Calculated properties

formula; case; theory; result
bixbyite diindium trioxide; substitutional K impurity at the In site (K(In)), site 8a at 0 0 0; r2SCAN with HSE06 band edges; "zero-phonon line (ZPL) for electron capture at q = -1 1.15 eV; lattice reorganization energy λ (e⁻ capture, initial q = -1) 0.88 eV; mean phonon energy of the q → q − 1 electron-capture transition with q = -1 47 meV; lower-bound estimate of the Huang–Rhys parameter S for electron trapping in charge state -1 18.7; classical energy barrier to non-radiative electron capture by the defect in charge state -1 0.02 eV"
zinc-blende indium monophosphide; Cd-N pair (Cd(In)–N(P)); HSE06; "association energy (energy cost of separating the pair) for Fermi level at the valence band maximum 0.11 eV; association energy (energy cost of separating the pair) for Fermi level in the middle of the gap 0.11 eV; association energy (energy cost of separating the pair) for Fermi level at the conduction band minimum 0.11 eV; association energy (energy cost of separating the pair) for neutral pair from neutral constituents 0.11 eV"